First-principles data

bare Mo(110), reaction ZnEt2 → ZnEt* + Et* (ZnEt2 = diethylzinc), 1.12 nm² cell; RPBE//r²SCAN+rVV10 (remark: not checked against measurements); ΔE, separated reactants → adsorbed products -1.14 eV
the reaction Ru(tmm)* + O* → Ru* + CH2C(CH2)CH2O* on Ru(0001), tmm: trimethylenemethane; r²SCAN+rVV10//rev-vdW-DF2 (remark: this method puts whole depositions too far uphill); energy change of the surface reaction, each species adsorbed on its own 1.03 eV